DFT results

Task: estimate the PBE+D3(BJ) result for InGa5Al2Se8 (P3m1) (+3% biaxial strain in the (0001) plane, other dimensions held).
Answer: conduction-band effective mass 0.10 mₑ

Task: estimate the GLLB-SC result for ScGa₂BP₄ (Pm).
Answer: orientationally averaged effective hole mass (harmonic average) 0.714 mₑ

Q: What does DFT-PBE give for CoAl₃ (P4/mmm) (+2.4% uniaxial strain along [100])?
A: The unit-cell edge length c is 7.413 angstrom, the crystallographic density D_x is 4.049 g/cm^3, the mean distance to the closest neighbouring atom is 2.547 angstrom, the shortest Co–neighbor distance in the first coordination shell is 2.481 angstrom, the longest Co bond length in the first coordination shell is 2.820 angstrom and the average Poisson strain is -0.632 %.

Q: What does DFT-PBEsol give for Ag3VO4 (C2/c) (-1.5% biaxial strain in the (001) plane)?
A: The orientationally averaged effective hole mass (harmonic average) is 1.085 mₑ, the E(ε) − E(0) is 1.371 meV per atom and the mean in-plane stress σ_∥ (positive = tensile) is -0.903 GPa.

Q: What does DFT (LDA) give for MgZnTe₂ (R3m)?
A: The average volume per atom is 29.7 A^3/atom.

Task: estimate the DFT-PBEsol result for CdSnPbCl₆ (P312).
Answer: ΔE_f -1.06 eV/atom

Q: What does PBE+D3(BJ) give for AlBN2 (P3m1) (remark: doubtful)?
A: The unit-cell edge length c is 20.46 angstrom.

Task: estimate the DFT (r2SCAN) result for La4CdOS6 (P63mc).
Answer: average volume per atom 22.8 A^3/atom